Calculated properties

DFT-r2SCAN gives a neutral copper-on-indium antisite defect (Cu_In) (next to 12 Cu and 4 In) in intermetallic HfCu8In3 [No. 1] (36-atom cell, μi = μi(pure element)) a formation energy of 0.20 eV.
DFT-HSE06 gives the neutral oxygen vacancy (Vac_O) (site 2 of 2) in titanium vanadium oxide (Ti2VO6) [No. 136] (36-atom cell, μi = μi(pure element)) (remark: doubtful: it includes the strain energy of another functional's geometry) a formation energy of 3.34 eV.
TM predicts that the neutral strontium vacancy (V_Sr) in strontium molybdenum fluoride (SrMoF6) [No. 225] (32-atom cell, μi = μi(pure element)) (remark: doubtful: it includes the strain energy of another functional's geometry) has a formation energy of 6.60 eV.
DFT-r2SCAN gives the neutral silicon vacancy (V_Si) (site 3 of 6) in Si8C7Ge [No. 25] (64-atom cell, μi = μi(pure element)) a formation energy of 5.56 eV.
DFT-r2SCAN predicts that a neutral niobium-on-zirconium antisite defect (Nb_Zr) in zirconium niobium nitride (ZrNb2N3) [No. 155] (48-atom cell, μi = μi(pure element)) has a formation energy of 1.07 eV.
SevenNet-0+D3(BJ) (machine-learned potential) predicts that the neutral silicon vacancy (V_Si) (next to 1 C) in Si6CGe5 [No. 21] (24-atom cell, μi = μi(pure element)) has a formation energy of 1.26 eV.
BLYP gives the neutral nickel vacancy (V_Ni) in lithium scandium nickel silicide (LiScNiSi) [No. 216] (32-atom cell, μi = μi(pure element)) (remark: doubtful: it includes the strain energy of another functional's geometry) a formation energy of 1.78 eV.
DFT-PBEsol gives a neutral palladium-on-gallium antisite defect (Pd_Ga) in intermetallic TaPd9Ga2 [No. 123] (48-atom cell, μi = μi(pure element)) a formation energy of 2.26 eV.